crystal & case & method & remark & result \\
\hline
GaN & N$_\text{i}$–B$_\text{Ga}$ center, charge +2, spin 1/2, about Cs symmetry, nucleus: N with 1 B at 1.47 Å and 3 Ga at 1.98 to 2.12 Å, 2.41 Å from the atom with the most spin & DD-PBE0 on HSE06 geometries & - & isotropic ¹⁴N hfcc 6.34 MHz; axial part b of the ¹⁴N hyperfine interaction (A∥ = a$_{iso}$ + 2b) 1.42 MHz; C$_{Q}$(¹⁴N) -1.20 MHz; integrated spin magnetization in the atom's Voronoi volume 0.025 electrons \\
β-Si$_{3}$N$_{4}$ & Ti$_\text{Si}$, charge -1, spin 1/2, about Cs symmetry, nucleus: N with 2 Si at 1.67 Å and 1 Ti at 1.94 Å, 1.94 Å from the atom with the most spin & DFT-HSE06 & - & isotropic ¹⁴N hfcc -4.56 MHz; axial part b of the ¹⁴N hyperfine interaction (A∥ = a$_{iso}$ + 2b) -0.70 MHz; C$_{Q}$(¹⁴N) 1.31 MHz; quadrupolar asymmetry parameter η$_{Q}$ 0.12; integrated spin magnetization in the atom's Voronoi volume 0.012 electrons; N$_{s}$↑ − N$_{s}$↓ in the atom's PAW sphere -0.002 electrons \\
AlN & N$_\text{i}$, charge -2, spin 1/2, about Cs symmetry, nucleus: N with 3 Al at 1.77 to 1.92 Å, part of the defect, 2.08 Å from the atom with the most spin & DFT-HSE06 & this charge is never the stable one & isotropic ¹⁴N hfcc 36.3 MHz; axial part b of the ¹⁴N hyperfine interaction (A∥ = a$_{iso}$ + 2b) 19.4 MHz; C$_{Q}$(¹⁴N) 3.67 MHz; quadrupolar asymmetry parameter η$_{Q}$ 0.16; integrated spin magnetization in the atom's Voronoi volume 0.390 electrons; N$_{s}$↑ − N$_{s}$↓ in the atom's PAW sphere 0.017 electrons \\
sinoite (Si$_{2}$N$_{2}$O) & Cu$_\text{Si}$, charge -1, spin 1, about C1 symmetry, nucleus: N with 2 Si at 1.69 Å and 1 Cu at 1.89 Å, 1.89 Å from the atom with the most spin & DFT-HSE06 & - & isotropic ¹⁴N hfcc 22.5 MHz; axial part b of the ¹⁴N hyperfine interaction (A∥ = a$_{iso}$ + 2b) 6.36 MHz; C$_{Q}$(¹⁴N) -2.12 MHz; quadrupolar asymmetry parameter η$_{Q}$ 0.75; integrated spin magnetization in the atom's Voronoi volume 0.312 electrons; N$_{s}$↑ − N$_{s}$↓ in the atom's PAW sphere 0.019 electrons \\